Simulation summary

We ran DD-PBE0 on HSE06 geometries on a defect pair of O-site C and Zr-site Al in ordered Hf$_{0.5}$Zr$_{0.5}$O$_{2}$ (Pc, monoclinic) (polar orthorhombic phase, Hf and Zr in alternate (001) planes, charge 0, spin 1/2, on the O site with 1 Hf and 2 Zr at a mean 2.11 Å, about C1 symmetry, nucleus: Zr with 7 O at 2.11 to 2.29 Å, 3.09 Å from the atom with the most spin) (remark: the isotropic part lacks core polarization) and found that its b(⁹¹Zr) (axial hf coupling, A∥ = a + 2b) is -1.25 MHz.